DFT results

Task: estimate the DFT-HSE06 result for V3Zn2N [P4132] (r2SCAN structure) (remark: this method found a gap on its coarse mesh, which may be false).
Answer: Sharvin conductance per unit area through the (001) plane 0.144 ×10¹⁵ S/m², Sharvin conductance per unit area through the (110) plane 0.140 ×10¹⁵ S/m² and Sharvin conductance per unit area through the (111) plane 0.141 ×10¹⁵ S/m²

Q: What does ωB97M-V/SMD//B3LYP-D4 give for the aqueous Si(CH₃)(NH₂)₂-NHSiH₃ + HF reaction (Si–N cleavage, SiCN cluster model) (plus 3 explicit H2O, etchant conc. 1 M, proceeding associatively) (remark: this method missed its lab check; in ωB97M-V/SMD it lies below a neighboring minimum, so is no barrier from that side)?
A: The free energy of the fifth transition state (hydrogen transfer) with respect to the isolated reactants at 25 °C is -5.6 kJ mol⁻¹.

Task: estimate the DFT-r2SCAN result for an O atom (neighbours Ga at 1.95 Å (which has 5 O), In at 2.10 Å (6 O), In at 2.11 Å (6 O); 3.62 Å from the defect) at an O vacancy (charge 0; the missing O was bonded to 2 In and 1 Ga; nearest metals Ga at 1.6 Å, In at 1.9 Å, In at 2.4 Å, Ga at 3.0 Å and Ga at 3.4 Å) in amorphous ternary oxide containing indium and gallium in a mole ratio of 1 to 2 (remark: such values missed their lab check; a learned potential made the glass).
Answer: ¹⁷O quadrupole coupling constant (C_Q) 5.17 MHz and asymmetry η_Q of the quadrupole coupling tensor 0.35

Q: What does DFT-r2SCAN give for an O atom (bonded to 3 Ga; 2.69 Å from the defect) at interstitial H (charge -1; as a hydroxyl; nearest metals Ga at 2.3 Å, Ga at 2.5 Å, Ga at 2.6 Å, Ga at 2.9 Å and Ga at 3.2 Å) in am-Ga₂O₃ (remark: such values missed their lab check; a learned potential made the glass; metals trap two of the electrons, and in HSE06 such forms are almost never as stable as charge +1; includes a lasting rearrangement of the glass)?
A: The ¹⁷O quadrupole coupling constant (C_Q) is 5.76 MHz and the asymmetry η_Q of the quadrupole coupling tensor is 0.41.

Task: estimate the PBEsol + Boltzmann transport with a constant mean free path result for Zr2Cu [C2/m] (r2SCAN structure, axes b < c < a) (remark: the same calculation in r2SCAN missed its lab check; the mean Hall coefficient's sign depends on the scattering that is assumed).
Answer: ordinary Hall coefficient R_0 in the weak-field limit at 295 K, averaged over directions (negative for electron-like carriers) -0.066 ×10⁻¹⁰ m³/C

Task: estimate the rev-vdW-DF2 result for the decomposition CHC* → C2* + H* over Al-terminated γ-TiAl(110) (remark: not checked against measurements).
Answer: reaction energy at infinite separation of the adsorbed species 0.21 eV

Q: What does ωB97M-V/SMD//B3LYP-D4 give for the intermediate in the aqueous cleavage of the Si-Cl bond of Si(SiH3)3-Cl (a cluster model of silicon after a halogen's etch) by F⁻ (1 further explicit water, etchant at 1 mol/L, associative path; at this point: adduct)?
A: The Wiberg bond order (WBO) of the silicon–chlorine bond to the leaving group is 0.24, the q_IAO(central Si) is 0.47 e, the intrinsic atomic orbital (IAO) charge of the departing chlorine is -0.71 e and the Wiberg bond index (WBI) for the new Si-F bond is 0.47.

Task: estimate the ωB97M(2)//PBE0-D3(BJ) result for the gas-phase reaction Pb(OH) → Pb + OH (remark: not checked against measurements; spin-orbit coupling is treated only roughly).
Answer: ΔH_diss(298 K) of the bond 273.0 kJ mol⁻¹

Q: What does r2SCAN+rVV10 give for CpH adsorbed on bare NiAl(110) (undissociated, 1.08 molecules/nm²)?
A: The net charge of the adsorbed species by Bader partitioning is -0.74 e and the adsorbate-induced work function change is -1.05 eV.

Q: What does r2SCAN+rVV10 give for an O atom (bonded to H and C) of intact adsorbed HCOOH on uncovered (111) face of rhodium (at a coverage of 1.01/nm²) (remark: at best metastable, as a reacted form is lower)?
A: The length of the O–H bond is 1.01 Å, the length of the O–C bond is 1.30 Å and the height above the topmost non-hydrogen atom of the adsorbate-free surface is 3.0 Å.

Task: estimate the transition-state theory with Eckart tunneling on r2SCAN-D4//ωB97X-D3(BJ) result for the metathesis reaction SiCl₄ + Zn(C₂H₅)₂ → SiCl₃CH₂CH₃ + Zn(C₂H₅)Cl in the gas phase (remark: not checked against measurements).
Answer: log₁₀[k_∞(100 °C)/(cm³ molec⁻¹ s⁻¹)] -27.5, log₁₀[k_∞(200 °C)/(cm³ molec⁻¹ s⁻¹)] -24.9, log₁₀[k_∞(300 °C)/(cm³ molec⁻¹ s⁻¹)] -23.2 and log₁₀[k_∞(400 °C)/(cm³ molec⁻¹ s⁻¹)] -21.9

Q: What does B2GP-PLYP-D3(BJ)//ωB97X-D3(BJ) give for the gas-phase dissociative ionization e⁻ + ReCl4 → ReCl3⁺ + Cl + 2 e⁻ (remark: not checked against measurements)?
A: The thermochemical threshold at 0 K is 11.47 eV.

Task: estimate the DFT-r2SCAN result for an In atom (bonded to 5 O; 3.65 Å from the defect) at interstitial H (charge +1; as a hydroxyl; nearest metals Zn at 2.3 Å, In at 2.6 Å, In at 2.8 Å, Ga at 2.8 Å and Zn at 3.3 Å) in amorphous indium gallium zinc oxide with an atomic ratio of In:Ga:Zn = 1:1:2 (remark: such values missed their lab check, which had only other elements; a learned potential made the glass).
Answer: ¹¹⁵In NMR quadrupolar coupling parameter C_Q -238 MHz and asymmetry η_Q of the quadrupole coupling tensor 0.80

Q: What does ωB97X-D3(BJ) give for gaseous ZnMe(StBu) (name: (tert-butanethiolato)(methyl)zinc)?
A: The distance from the zinc centre to a ligand carbon atom is 1.938 Å, the Zn–S distance is 2.165 Å and the C-Zn-S bond angle is 180 deg.

Q: What does rev-vdW-DF2 give for the reaction Co(tmeda)Cl2* + Si* → Co(tmeda)Cl* + SiCl* on Co/Si-terminated CoSi(100) (tmeda: tetramethylethylenediamine) (remark: this method puts whole depositions too far uphill)?
A: The reaction energy at infinite separation of the adsorbed species is 0.19 eV.

Q: What does ωB97M-V//ωB97X-D3(BJ) give for the vapor-phase elimination of atomic I from LaI₂(OH) to give LaI(OH) (remark: not checked against measurements)?
A: The BDE(0 K) is 3.95 eV.

Task: estimate the LAK on r2SCAN geometries result for an In atom (bonded to 4 O at 2.03 to 2.11 Å) in amorphous indium gallium zinc oxide with an atomic ratio of In:Ga:Zn = 4:2:3 (sample 1, generated by quenching, no defect introduced) (remark: such values missed their lab check, which had only other elements; a learned potential made the glass).
Answer: ¹¹⁵In NMR quadrupolar coupling parameter C_Q 363 MHz

Task: estimate the DFT-r2SCAN result for a Ga atom (bonded to 4 O at 1.83 to 1.88 Å) (the lower in coupling of 2 such) in amorphous indium gallium zinc oxide with an atomic ratio of In:Ga:Zn = 2:2:1 (sample 1, generated by quenching, no defect introduced) (remark: such values missed their lab check; a learned potential made the glass).
Answer: ⁷¹Ga quadrupole coupling constant (C_Q) -18.2 MHz and asymmetry η_Q of the quadrupole coupling tensor 0.61

Task: estimate the optB88-vdW//rev-vdW-DF2 result for the reaction CH3NH* → CH3* + NH* on Si-terminated tetragonal MoSi2(112) (remark: the same calculation in rev-vdW-DF2 missed its lab check).
Answer: E_a from the adsorbed reactant 2.21 eV

Q: What does HSE06 on r2SCAN geometries give for an O atom (bonded to 1 In and 3 Zn; 3.49 Å from the defect) at an O vacancy (charge +2; the missing O was bonded to 2 In and 2 Zn; nearest metals Zn at 1.8 Å, Zn at 2.4 Å, In at 2.6 Å, Zn at 2.6 Å and In at 2.7 Å) in amorphous In-Zn oxide (In:Zn = 1:3) (remark: such values missed their lab check; a learned potential made the glass)?
A: The ¹⁷O quadrupole coupling constant (C_Q) is -2.34 MHz.

Q: What does a collision-limit estimate on ωB97M-V//PBE0-D3(BJ) give for the gas-phase reaction Al(NEt2)3 → Al(NEt2)2 + NEt2 (remark: not checked against measurements)?
A: The log₁₀ of the upper-bound high-pressure-limit rate coefficient in s⁻¹ at 200 °C is -22.9, the log₁₀ of the upper-bound high-pressure-limit rate coefficient in s⁻¹ at 300 °C is -15.3 and the log₁₀ of the upper-bound high-pressure-limit rate coefficient in s⁻¹ at 400 °C is -9.9.

Q: What does HSE06+rVV10 on r2SCAN+rVV10 geometries give for Sn/1H-MoTe₂ free-standing monolayer with one Te2 double vacancy, both Te atoms of a column removed (one Sn atom) (adsorbed state, 61-atom supercell of the sheet)?
A: The HOMO energy referenced to vacuum at the atom-bearing face is -5.03 eV and the lowest unoccupied level relative to vacuum on the atom side is -4.25 eV.

Task: estimate the DFT-r2SCAN result for an O atom (bonded to 2 Ga and 2 Zn; 3.37 Å from the defect) at interstitial H (charge -1; as a hydroxyl; nearest metals Ga at 2.2 Å, In at 2.5 Å, Zn at 2.6 Å, Ga at 2.7 Å and Ga at 2.8 Å) in amorphous InGaZnO₄ quenched at 3 K/ps (remark: such values missed their lab check; a learned potential made the glass; it may ionize in a larger cell; metals trap two of the electrons, and in HSE06 such forms are almost never as stable as charge +1; includes a lasting rearrangement of the glass).
Answer: ¹⁷O quadrupole coupling constant (C_Q) 4.39 MHz and asymmetry η_Q of the quadrupole coupling tensor 0.38

Task: estimate the transition-state theory on optB88-vdW//r2SCAN+rVV10 result for the reaction BuSH → SBu* + H* (by S-H scission; BuSH = butanethiol) on amorphous-like RuO₂ layer on Ru(0001) with 3.8 surface OH per nm² (modelling Ru's native oxide) (1.57 nm² periodic slab, gas held at 10 Pa) (remark: r2SCAN+rVV10 missed its lab check on sticking probabilities; its electronic state is in doubt; one patch of a glass that a learned potential made; the product can fall back, so it assumes a further step that takes 1 s).
Answer: lg(r_net / s⁻¹) per site, competing pathways excluded, T = 150 °C -2.4, lg(r_net / s⁻¹) per site, competing pathways excluded, T = 250 °C -2.0, lg(r_net / s⁻¹) per site, competing pathways excluded, T = 350 °C -3.5 and lg(r_net / s⁻¹) per site, competing pathways excluded, T = 450 °C -5.0

Task: estimate the scalar-relativistic PBE0 result for a free pair of neutral vanadium and yttrium atoms (lowest electronic state found, head-on collision, vs. center-of-mass energy) (remark: not checked against measurements).
Answer: distance of closest approach at 1000 eV 0.574 Å and distance of closest approach at 3000 eV 0.3949 Å

Q: What does HSE06 on r2SCAN geometries give for an O atom (bonded to 4 In; 3.05 Å from the defect) at interstitial H (charge -1; as a hydroxyl; nearest metals In at 2.4 Å, In at 2.5 Å, In at 2.6 Å, In at 2.9 Å and In at 3.1 Å) in amorphous indium gallium zinc oxide with an atomic ratio of In:Ga:Zn = 10:1:1 (remark: such values missed their lab check; a learned potential made the glass; it may ionize in a larger cell; metals trap two of the electrons, and in HSE06 such forms are almost never as stable as charge +1; the sign means little, as η is near 1)?
A: The ¹⁷O quadrupole coupling constant (C_Q) is -1.28 MHz.

Q: What does DFT-r2SCAN give for platinum silicide [Pnma, no. 62] (remark: not checked against measurements)?
A: The bulk ballistic conductance per unit area along [001] at 300 K is 0.391 ×10¹⁵ S/m².

Q: What does transition-state theory on r2SCAN on r2SCAN+rVV10 geometries give for one Ar atom in amorphous AlN (remark: not checked against measurements; a learned potential made the glass; uncertain by an order of magnitude or more; a real film may be far more permeable; in some cells a lower path may be missing, or one of the path's saddles is unconfirmed, so the barrier may be too low)?
A: The log10 P (P in mol m⁻¹ s⁻¹ Pa⁻¹, dilute gas, 25 °C, median of 5 cells) is -143.3, the log10 P (P in mol m⁻¹ s⁻¹ Pa⁻¹, dilute gas, 200 °C, median of 5 cells) is -95.6 and the log10 P (P in mol m⁻¹ s⁻¹ Pa⁻¹, dilute gas, 400 °C, median of 5 cells) is -71.5.

Task: estimate the DFT (LDA) result for monoclinic (P21/c) Hf0.5Zr0.5O2 with S on 3.12% of the anion sites (stress-free, one quasi-random Hf16Zr16O62S2 cell) (remark: not checked against measurements).
Answer: ⟨ε_∞⟩ 5.44

Q: What does DFT-HSE06 give for polar orthorhombic (Pca21) ZrO2 with Gd on 6.25% of the cation sites and compensating vacancies on 1.56% of the O sites (stress-free, one quasi-random Zr30Gd2O63 cell, single domain, axis 1 the long one and 3 along the polarization as counted from fluorite) (remark: not checked against measurements)?
A: The d33 is -0.7 pm/V, the d31 is -1.9 pm/V, the d32 is -2.9 pm/V, the d15 is -1.4 pm/V, the d24 is 9.9 pm/V and the effective piezoelectric coefficient d33,f of a clamped film along c is -2.21 pm/V.

Q: What does CCSD(T)//ωB97X-D3(BJ) give for the gas-phase dissociative ionization e⁻ + AlH(OSiMe3) → AlH + OSiMe3⁺ (rearranged) + 2 e⁻ (remark: not checked against measurements)?
A: The thermochemical threshold at 0 K is 10.34 eV.

Q: What does optB88-vdW//rev-vdW-DF2 give for the reaction Ti(N(CH3)2)3(NH3)(Cp)* → Ti(N(CH3)2)3(Cp)* + NH3* on N/Ti-terminated TiN(100) (remark: this method puts whole depositions too far uphill)?
A: The reaction energy at infinite separation of the adsorbed species is 0.07 eV.